With perturbation theory (r2SCAN), we obtain for Sr3P4 in Fdd2 an electronic permittivity, as AMSET was given it of 8.3.
Calculations on tetragonal Ba₃Mo₄O₁₆Sr in P-4, no. 81 (temperature: 900, bands: hse06, carriers: electrons, doping: 19) with perturbation theory (r2SCAN+U) yield an electronic permittivity, as AMSET was given it of 3.4.